DFT results

rev-vdW-DF2 predicts that cyclo[C(C(CH)(CH₃))CHCHC(CH₃)CHCH]* → cyclo[C(C(CH)(CH₃))CHCHC(CH₂)CHCH]* + H* on Ru(10-11) has a breaking C-H bond distance at the TS of 1.43 angstrom, an imaginary frequency of the transition state (magnitude, rigid slab) of 767 cm^-1, a net Bader charge of the adsorbate at the transition state of -0.87 e and a ZPE(TS) − ZPE(reactant state) of -0.20 eV.